compound & theory & density [g/cm³] & energy above competing phases [meV/atom] & cohesive energy [eV/atom] & experiment \\
\hline
frohbergite (FeTe$_{2}$) & r²SCAN & 8.13 & 25 & 3.13 & density = 8.094 g/cm³ (frohbergite, X-ray), cohesive energy = 3.02 eV per atom (atomization enthalpy at 298 K, from formation enthalpy) \\